Within r2SCAN meta-GGA, an O atom (bonded to 3 Ga; 2.87 Å from the defect) at an O vacancy holding one H (charge +1; as H on metal; the missing O was bonded to 3 Ga; nearest metals Ga at 1.6 Å, Ga at 2.0 Å, Ga at 3.0 Å, Ga at 3.1 Å and Zn at 3.3 Å) in amorphous Ga-Zn oxide (Ga:Zn = 5:1) (remark: not checked against measurements; a learned potential made the glass; includes a lasting rearrangement of the glass; without the cell's charged background, about 0.2 eV higher per unit of positive charge; with the core hole its sign may differ) is found to have an initial-state oxygen 1s core-electron binding energy minus its mean value in the film without defects of -0.20 eV and an O 1s BE shift (initial state only, same atom, defective minus pristine) of -0.22 eV. An O atom (bonded to 1 Ga and 2 Zn; to 1 Ga and 3 Zn without the defect; 2.79 Å from the defect) at an O vacancy with one H 3.9 Å away (charge -1; as H on metal; the missing O was bonded to 4 Zn; the metals nearest to the vacant site are Zn at 1.6 Å, Zn at 1.8 Å, Zn at 1.9 Å, Zn at 2.1 Å and Zn at 2.9 Å) in amorphous Ga-Zn-O with Ga:Zn = 1:2 was studied in r2SCAN meta-GGA (remark: not checked against measurements; a learned potential made the glass; it may ionize in a larger cell; metals trap two of the electrons, and in HSE06 such forms are almost never as stable as charge +1; without the cell's charged background, about 0.2 eV higher per unit of positive charge; with the core hole its sign may differ), where its initial-state oxygen 1s core-electron binding energy minus its mean value in the film without defects equals -0.46 eV and its O 1s BE shift (initial state only, same atom, defective minus pristine) equals -0.77 eV. An O atom (neighbours Zn at 1.97 Å (which has 4 O), In at 2.09 Å (4 O), In at 2.16 Å (6 O), Zn at 2.23 Å (4 O); 2.84 Å from the defect) at an O vacancy (charge 0; the missing O was bonded to 3 In; nearest metals In at 2.0 Å, In at 2.3 Å, In at 2.6 Å, Zn at 3.2 Å and Zn at 3.3 Å) in amorphous In-Zn-O with In:Zn = 1:1 was studied in r2SCAN meta-GGA (remark: not checked against measurements; a learned potential made the glass; it may ionize in a larger cell; with the core hole its sign may differ), where its initial-state oxygen 1s core-electron binding energy minus its mean value in the film without defects equals 0.37 eV and its O 1s BE shift (initial state only, same atom, defective minus pristine) equals 0.55 eV. An O atom (bonded to 2 Ga and 1 Zn; 3.44 Å from the defect) at interstitial H (charge -1; as H on metal; nearest metals Ga at 1.5 Å, Zn at 2.2 Å, Ga at 2.7 Å, Ga at 3.2 Å and Zn at 3.7 Å) in amorphous Ga-Zn-O with Ga:Zn = 2:1 was studied in r2SCAN meta-GGA (remark: not checked against measurements; a learned potential made the glass; usually not the lowest form at this charge; without the cell's charged background, about 0.2 eV higher per unit of positive charge; with the core hole its sign may differ), where its initial-state oxygen 1s core-electron binding energy minus its mean value in the film without defects equals -0.52 eV and its O 1s BE shift (initial state only, same atom, defective minus pristine) equals -0.18 eV. Within r2SCAN meta-GGA, an O atom (bonded to 1 In, 1 Ga and 2 Zn; 3.54 Å from the defect) at an O vacancy with one H 2.2 Å away (charge -1; as H on metal; the missing O was bonded to 2 In and 1 Zn; the metals nearest to the vacant site are Zn at 1.7 Å, In at 2.0 Å, In at 2.4 Å, Zn at 2.9 Å and Ga at 3.5 Å) in amorphous oxide with a metal composition of In:Ga:Zn = 2:1:2 (remark: not checked against measurements; a learned potential made the glass; metals trap two of the electrons, and in HSE06 such forms are almost never as stable as charge +1; without the cell's charged background, about 0.2 eV higher per unit of positive charge; with the core hole its sign may differ) is found to have an initial-state oxygen 1s core-electron binding energy minus its mean value in the film without defects of 0.42 eV and an O 1s BE shift (initial state only, same atom, defective minus pristine) of 0.04 eV. Within r2SCAN meta-GGA, an O atom (bonded to 2 Ga and 2 Zn; 2.69 Å from the defect) at an O vacancy holding one H (charge -1; as H on metal; the missing O was bonded to 1 In, 1 Ga and 2 Zn; nearest metals Zn at 1.5 Å, Ga at 1.7 Å, Zn at 2.0 Å, In at 2.6 Å and Ga at 3.5 Å) in amorphous In-Ga-Zn oxide (In:Ga:Zn = 1:3:6) (remark: not checked against measurements; a learned potential made the glass; metals trap two of the electrons, and in HSE06 such forms are almost never as stable as charge +1; without the cell's charged background, about 0.2 eV higher per unit of positive charge; with the core hole its sign may differ) is found to have an initial-state oxygen 1s core-electron binding energy minus its mean value in the film without defects of 0.34 eV and an O 1s BE shift (initial state only, same atom, defective minus pristine) of -0.18 eV. Within r2SCAN meta-GGA, an O atom (bonded to 3 In and 1 Zn; to 4 In and 1 Zn without the defect; 3.11 Å from the defect) at an O vacancy holding two H (charge +2; as one H on metal and a hydroxyl; the missing O was bonded to 2 In, 1 Ga and 1 Zn; nearest metals Zn at 1.8 Å, Ga at 1.9 Å, In at 2.8 Å, In at 2.8 Å and In at 3.2 Å) in amorphous oxide with a metal composition of In:Ga:Zn = 3:2:1 (remark: not checked against measurements; a learned potential made the glass; without the cell's charged background, about 0.2 eV higher per unit of positive charge; with the core hole its sign may differ) is found to have an initial-state oxygen 1s core-electron binding energy minus its mean value in the film without defects of 0.12 eV and an O 1s BE shift (initial state only, same atom, defective minus pristine) of -0.06 eV. An O atom (bonded to 3 Ga; 3.44 Å from the defect) at an O vacancy holding one H (charge -1; as H on metal; the missing O was bonded to 1 In and 2 Ga; nearest metals Ga at 1.6 Å, Ga at 2.0 Å, In at 2.2 Å, Ga at 3.3 Å and Ga at 3.3 Å) in amorphous In-Ga-O with In:Ga = 1:5 was studied in r2SCAN meta-GGA (remark: not checked against measurements; a learned potential made the glass; metals trap two of the electrons, and in HSE06 such forms are almost never as stable as charge +1; without the cell's charged background, about 0.2 eV higher per unit of positive charge; with the core hole its sign may differ), where its initial-state oxygen 1s core-electron binding energy minus its mean value in the film without defects equals 0.24 eV and its O 1s BE shift (initial state only, same atom, defective minus pristine) equals 0.00 eV. An O atom (bonded to 3 In and 1 Ga; to 2 In and 1 Ga without the defect; 3.38 Å from the defect) at an O vacancy with one H 3.2 Å away (charge -1; as H on metal; the missing O was bonded to 1 In and 2 Ga; the metals nearest to the vacant site are In at 1.7 Å, Ga at 1.7 Å, Ga at 2.2 Å, Ga at 2.6 Å and Ga at 3.5 Å) in amorphous In-Ga-O with In:Ga = 1:1 was studied in r2SCAN meta-GGA (remark: not checked against measurements; a learned potential made the glass; metals trap two of the electrons, and in HSE06 such forms are almost never as stable as charge +1; includes a lasting rearrangement of the glass; without the cell's charged background, about 0.2 eV higher per unit of positive charge; with the core hole its sign may differ), where its initial-state oxygen 1s core-electron binding energy minus its mean value in the film without defects equals -0.61 eV and its O 1s BE shift (initial state only, same atom, defective minus pristine) equals -0.55 eV. An O atom (bonded to 5 In; 3.30 Å from the defect) at interstitial H (charge +1; as a hydroxyl; nearest metals Ga at 2.6 Å, In at 2.6 Å, In at 2.8 Å, In at 3.0 Å and In at 3.3 Å) in amorphous oxide with a metal composition of In:Ga:Zn = 4:1:1 was studied in r2SCAN meta-GGA (remark: not checked against measurements; a learned potential made the glass; the structure isn't a minimum in HSE06; includes a lasting rearrangement of the glass; without the cell's charged background, about 0.2 eV higher per unit of positive charge; with the core hole its sign may differ), where its initial-state oxygen 1s core-electron binding energy minus its mean value in the film without defects equals 0.33 eV and its O 1s BE shift (initial state only, same atom, defective minus pristine) equals 0.19 eV. An O atom (bonded to 2 Ga and 1 Zn; 3.51 Å from the defect) at an O vacancy with one H 2.8 Å away (charge -1; as H on metal; the missing O was bonded to 2 Ga and 1 Zn; the metals nearest to the vacant site are Ga at 1.5 Å, Zn at 1.9 Å, Ga at 2.1 Å, Zn at 3.3 Å and Ga at 3.4 Å) in amorphous Ga-Zn oxide (Ga:Zn = 1:1) was studied in r2SCAN meta-GGA (remark: not checked against measurements; a learned potential made the glass; metals trap two of the electrons; without the cell's charged background, about 0.2 eV higher per unit of positive charge; with the core hole its sign may differ), where its initial-state oxygen 1s core-electron binding energy minus its mean value in the film without defects equals -0.69 eV and its O 1s BE shift (initial state only, same atom, defective minus pristine) equals -0.42 eV. An O atom (bonded to 4 Zn; 2.92 Å from the defect) at an O vacancy holding two H (charge +2; as one H on metal and a hydroxyl; the missing O was bonded to 4 Zn; nearest metals Zn at 1.9 Å, Zn at 2.0 Å, Zn at 2.2 Å, Zn at 2.4 Å and Zn at 2.7 Å) in amorphous In-Zn-O with In:Zn = 1:5 was studied in r2SCAN meta-GGA (remark: not checked against measurements; a learned potential made the glass; without the cell's charged background, about 0.2 eV higher per unit of positive charge; with the core hole its sign may differ), where its initial-state oxygen 1s core-electron binding energy minus its mean value in the film without defects equals 0.20 eV and its O 1s BE shift (initial state only, same atom, defective minus pristine) equals 0.23 eV. An O atom (bonded to 1 In, 1 Ga and 2 Zn; 2.51 Å from the defect) at an O vacancy holding one H (charge -1; as H on metal; the missing O was bonded to 1 In, 1 Ga and 1 Zn; nearest metals Zn at 1.5 Å, In at 2.1 Å, Ga at 2.5 Å, Zn at 3.3 Å and Zn at 3.4 Å) in amorphous In-Ga-Zn oxide (In:Ga:Zn = 5:1:3) was studied in r2SCAN meta-GGA (remark: not checked against measurements; a learned potential made the glass; it may ionize in a larger cell; metals trap two of the electrons, and in HSE06 such forms are almost never as stable as charge +1; without the cell's charged background, about 0.2 eV higher per unit of positive charge; with the core hole its sign may differ), where its initial-state oxygen 1s core-electron binding energy minus its mean value in the film without defects equals -0.41 eV and its O 1s BE shift (initial state only, same atom, defective minus pristine) equals -0.22 eV. An O atom (bonded to 2 In and 1 Ga; 2.61 Å from the defect) at interstitial H (charge -1; as H on metal; nearest metals In at 1.8 Å, In at 2.1 Å, In at 2.8 Å, Ga at 3.1 Å and In at 3.2 Å) in amorphous In-Ga-Zn oxide (In:Ga:Zn = 2:1:1) was studied in r2SCAN meta-GGA (remark: not checked against measurements; a learned potential made the glass; usually not the lowest form at this charge; without the cell's charged background, about 0.2 eV higher per unit of positive charge; with the core hole its sign may differ), where its initial-state oxygen 1s core-electron binding energy minus its mean value in the film without defects equals -0.25 eV and its O 1s BE shift (initial state only, same atom, defective minus pristine) equals -0.19 eV. Within r2SCAN meta-GGA, an O atom (bonded to 1 In, 1 Ga and 1 Zn; 3.79 Å from the defect) at interstitial H (charge -1; as a hydroxyl; nearest metals Ga at 2.4 Å, Ga at 2.4 Å, Zn at 2.6 Å, Ga at 3.2 Å and Ga at 3.3 Å) in amorphous InGaZnO4 (cooled at 3 K/ps) (remark: not checked against measurements; a learned potential made the glass; it may ionize in a larger cell; metals trap two of the electrons, and in HSE06 such forms are almost never as stable as charge +1; without the cell's charged background, about 0.2 eV higher per unit of positive charge; with the core hole its sign may differ) is found to have an initial-state oxygen 1s core-electron binding energy minus its mean value in the film without defects of -0.09 eV and an O 1s BE shift (initial state only, same atom, defective minus pristine) of 0.20 eV. An O atom (bonded to 2 In and 1 Zn; to 2 In and 2 Zn without the defect; 2.15 Å from the defect) at an O vacancy (charge +2; the missing O was bonded to 4 In; nearest metals In at 2.4 Å, In at 2.4 Å, In at 2.7 Å, In at 2.9 Å and Zn at 3.6 Å) in amorphous In-Zn-O with In:Zn = 2:1 was studied in r2SCAN meta-GGA (remark: not checked against measurements; a learned potential made the glass; without the cell's charged background, about 0.2 eV higher per unit of positive charge; with the core hole its sign may differ), where its initial-state oxygen 1s core-electron binding energy minus its mean value in the film without defects equals 0.24 eV and its O 1s BE shift (initial state only, same atom, defective minus pristine) equals 0.51 eV. Within r2SCAN meta-GGA, an O atom (bonded to 1 In and 3 Zn; 3.53 Å from the defect) (the higher in shift of 2 such) at an O vacancy holding one H (charge +1; as H on metal; the missing O was bonded to 4 Zn; nearest metals Zn at 1.9 Å, Zn at 1.9 Å, Zn at 2.4 Å, Zn at 3.1 Å and Zn at 3.2 Å) in amorphous In-Zn oxide (In:Zn = 1:2) (remark: not checked against measurements; a learned potential made the glass; without the cell's charged background, about 0.2 eV higher per unit of positive charge; with the core hole its sign may differ) is found to have an initial-state oxygen 1s core-electron binding energy minus its mean value in the film without defects of 0.21 eV and an O 1s BE shift (initial state only, same atom, defective minus pristine) of 0.23 eV. An O atom (bonded to 2 In, 1 Ga and 1 Zn; 3.08 Å from the defect) at an O vacancy holding two H (charge +2; as one H on metal and a hydroxyl; the missing O was bonded to 2 Ga and 1 Zn; nearest metals Ga at 1.7 Å, Zn at 2.1 Å, Ga at 2.9 Å, Ga at 3.1 Å and Zn at 3.3 Å) in amorphous oxide with a metal composition of In:Ga:Zn = 1:2:1 was studied in r2SCAN meta-GGA (remark: not checked against measurements; a learned potential made the glass; includes a lasting rearrangement of the glass; without the cell's charged background, about 0.2 eV higher per unit of positive charge; with the core hole its sign may differ), where its initial-state oxygen 1s core-electron binding energy minus its mean value in the film without defects equals 0.31 eV and its O 1s BE shift (initial state only, same atom, defective minus pristine) equals 0.38 eV. An O atom (bonded to 3 In and 1 Ga; 3.01 Å from the defect) at interstitial H (charge -1; as H on metal; nearest metals Ga at 1.7 Å, In at 2.3 Å, Ga at 2.9 Å, Ga at 3.2 Å and In at 3.3 Å) in amorphous In-Ga-O with In:Ga = 3:1 was studied in r2SCAN meta-GGA (remark: not checked against measurements; a learned potential made the glass; usually not the lowest form at this charge; without the cell's charged background, about 0.2 eV higher per unit of positive charge; with the core hole its sign may differ), where its initial-state oxygen 1s core-electron binding energy minus its mean value in the film without defects equals 0.26 eV and its O 1s BE shift (initial state only, same atom, defective minus pristine) equals -0.34 eV. Within r2SCAN meta-GGA, an O atom (bonded to 2 Ga and 1 Zn; to 2 Ga and 2 Zn without the defect; 2.25 Å from the defect) at an O vacancy holding one H (charge -1; as H on metal; the missing O was bonded to 2 Ga and 2 Zn; nearest metals Ga at 1.8 Å, Zn at 2.2 Å, Ga at 2.4 Å, Zn at 3.3 Å and Ga at 3.6 Å) in amorphous oxide with a metal composition of In:Ga:Zn = 1:3:2 (remark: not checked against measurements; a learned potential made the glass; metals trap two of the electrons, and in HSE06 such forms are almost never as stable as charge +1; without the cell's charged background, about 0.2 eV higher per unit of positive charge; with the core hole its sign may differ) is found to have an initial-state oxygen 1s core-electron binding energy minus its mean value in the film without defects of 0.42 eV and an O 1s BE shift (initial state only, same atom, defective minus pristine) of 0.19 eV. Within r2SCAN meta-GGA, an O atom (bonded to 4 In; 3.35 Å from the defect) at an O vacancy (charge 0; the missing O was bonded to 3 In; nearest metals In at 1.8 Å, In at 1.9 Å, In at 2.4 Å, Zn at 3.0 Å and In at 3.8 Å) in amorphous In-Zn-O with In:Zn = 5:1 (remark: not checked against measurements; a learned potential made the glass; with the core hole its sign may differ) is found to have an initial-state oxygen 1s core-electron binding energy minus its mean value in the film without defects of 0.23 eV and an O 1s BE shift (initial state only, same atom, defective minus pristine) of -0.13 eV. Within r2SCAN meta-GGA, an O atom (bonded to 1 In and 3 Zn; 2.81 Å from the defect) at interstitial H (charge -1; as H on metal; nearest metals Zn at 1.6 Å, Zn at 1.7 Å, Ga at 2.5 Å, Zn at 2.5 Å and Ga at 3.0 Å) in amorphous In-Ga-Zn oxide (In:Ga:Zn = 2:1:3) (remark: not checked against measurements; a learned potential made the glass; usually not the lowest form at this charge; without the cell's charged background, about 0.2 eV higher per unit of positive charge; with the core hole its sign may differ) is found to have an initial-state oxygen 1s core-electron binding energy minus its mean value in the film without defects of -0.32 eV and an O 1s BE shift (initial state only, same atom, defective minus pristine) of -0.20 eV. Within r2SCAN meta-GGA, an O atom (bonded to 1 In, 1 Ga and 1 Zn; 2.74 Å from the defect) at an O vacancy holding one H (charge -1; as H on metal; the missing O was bonded to 4 Zn; nearest metals Zn at 1.8 Å, Zn at 1.9 Å, Zn at 2.1 Å, Zn at 2.1 Å and Ga at 3.5 Å) in amorphous oxide with a metal composition of In:Ga:Zn = 5:1:6 (remark: not checked against measurements; a learned potential made the glass; it may ionize in a larger cell; metals trap two of the electrons, and in HSE06 such forms are almost never as stable as charge +1; without the cell's charged background, about 0.2 eV higher per unit of positive charge; with the core hole its sign may differ) is found to have an initial-state oxygen 1s core-electron binding energy minus its mean value in the film without defects of -0.32 eV and an O 1s BE shift (initial state only, same atom, defective minus pristine) of -0.18 eV. An O atom (bonded to 2 In and 2 Ga; 3.63 Å from the defect) at an O vacancy holding one H (charge -1; as H on metal; the missing O was bonded to 2 In and 1 Ga; nearest metals Ga at 1.5 Å, In at 2.0 Å, In at 2.6 Å, In at 3.2 Å and Ga at 3.2 Å) in amorphous In-Ga-O with In:Ga = 2:1 was studied in r2SCAN meta-GGA (remark: not checked against measurements; a learned potential made the glass; it may ionize in a larger cell; metals trap two of the electrons, and in HSE06 such forms are almost never as stable as charge +1; without the cell's charged background, about 0.2 eV higher per unit of positive charge; with the core hole its sign may differ), where its initial-state oxygen 1s core-electron binding energy minus its mean value in the film without defects equals 0.16 eV and its O 1s BE shift (initial state only, same atom, defective minus pristine) equals -0.23 eV. An O atom (bonded to 2 In and 1 Ga; 2.88 Å from the defect) at interstitial H (charge -1; as H on metal; nearest metals In at 1.8 Å, In at 2.1 Å, Ga at 2.7 Å, Ga at 2.8 Å and In at 3.2 Å) in amorphous oxide with a metal composition of In:Ga:Zn = 2:3:1 was studied in r2SCAN meta-GGA (remark: not checked against measurements; a learned potential made the glass; the structure isn't a minimum in HSE06; usually not the lowest form at this charge; includes a lasting rearrangement of the glass; without the cell's charged background, about 0.2 eV higher per unit of positive charge; with the core hole its sign may differ), where its initial-state oxygen 1s core-electron binding energy minus its mean value in the film without defects equals 0.01 eV and its O 1s BE shift (initial state only, same atom, defective minus pristine) equals 0.02 eV. Within r2SCAN meta-GGA, an O atom (bonded to 1 In and 2 Zn; 3.04 Å from the defect) at an O vacancy holding two H (charge 0; as two H on metals; the missing O was bonded to 1 In, 1 Ga and 2 Zn; nearest metals In at 2.1 Å, Zn at 2.1 Å, Zn at 2.1 Å, Ga at 2.5 Å and Zn at 3.4 Å) in amorphous In-Ga-Zn oxide (In:Ga:Zn = 1:1:2) (remark: not checked against measurements; a learned potential made the glass; with the core hole its sign may differ) is found to have an initial-state oxygen 1s core-electron binding energy minus its mean value in the film without defects of -0.84 eV and an O 1s BE shift (initial state only, same atom, defective minus pristine) of -0.09 eV. Within r2SCAN meta-GGA, an O atom (bonded to 1 In and 2 Ga; 3.50 Å from the defect) at an O vacancy (charge +2; the missing O was bonded to 1 In and 2 Ga; nearest metals In at 2.4 Å, Ga at 2.5 Å, Ga at 2.6 Å, Ga at 2.8 Å and Ga at 3.2 Å) in amorphous In-Ga-O with In:Ga = 1:2 (remark: not checked against measurements; a learned potential made the glass; includes a lasting rearrangement of the glass; without the cell's charged background, about 0.2 eV higher per unit of positive charge; with the core hole its sign may differ) is found to have an initial-state oxygen 1s core-electron binding energy minus its mean value in the film without defects of -0.12 eV and an O 1s BE shift (initial state only, same atom, defective minus pristine) of 0.11 eV. Within r2SCAN meta-GGA, an O atom (bonded to 3 Ga and 1 Zn; 3.95 Å from the defect) at interstitial H (charge +1; as a hydroxyl; nearest metals Ga at 2.4 Å, Zn at 2.5 Å, In at 2.6 Å, In at 2.8 Å and Zn at 3.4 Å) in amorphous oxide with a metal composition of In:Ga:Zn = 1:4:1 (remark: not checked against measurements; a learned potential made the glass; without the cell's charged background, about 0.2 eV higher per unit of positive charge; with the core hole its sign may differ) is found to have an initial-state oxygen 1s core-electron binding energy minus its mean value in the film without defects of 0.43 eV and an O 1s BE shift (initial state only, same atom, defective minus pristine) of 0.07 eV. An O atom (bonded to 1 Ga and 3 Zn; 3.02 Å from the defect) at interstitial H (charge -1; as a hydroxyl; nearest metals Zn at 2.4 Å, Zn at 2.4 Å, Zn at 2.5 Å, Ga at 2.6 Å and Zn at 2.8 Å) in amorphous Ga-Zn-O with Ga:Zn = 1:5 was studied in r2SCAN meta-GGA (remark: not checked against measurements; a learned potential made the glass; metals trap two of the electrons, and in HSE06 such forms are almost never as stable as charge +1; without the cell's charged background, about 0.2 eV higher per unit of positive charge; with the core hole its sign may differ), where its initial-state oxygen 1s core-electron binding energy minus its mean value in the film without defects equals -0.34 eV and its O 1s BE shift (initial state only, same atom, defective minus pristine) equals 0.06 eV. Within r2SCAN meta-GGA, an O atom (bonded to 2 In and 1 Zn; 2.70 Å from the defect) at an O vacancy holding two H (charge 0; as two H on metals; the missing O was bonded to 3 In and 1 Zn; nearest metals In at 2.1 Å, In at 2.1 Å, Zn at 2.3 Å, In at 2.5 Å and Zn at 2.9 Å) in amorphous oxide with a metal composition of In:Ga:Zn = 3:1:1 (remark: not checked against measurements; a learned potential made the glass; with the core hole its sign may differ) is found to have an initial-state oxygen 1s core-electron binding energy minus its mean value in the film without defects of 0.23 eV and an O 1s BE shift (initial state only, same atom, defective minus pristine) of -0.10 eV.